Computed values

Crystal, Case, Functional, Remark, "ΔE_seg (bulk Mo substitutional reference, negative = exothermic segregation) [eV]"
Ti at the Σ3 (111)[1-10] symmetric tilt grain boundary in bcc Mo, "substituting on the most open Mo site, one solute atom per 0.69 nm²", r²SCAN, this method missed its lab check, 0.19